Computed values

compound  symmetry  theory  remark  net magnetic moment μ [μB/atom]
YSc2Ru5Si  No. 166  r2SCAN  the magnetic order is undecided  0.00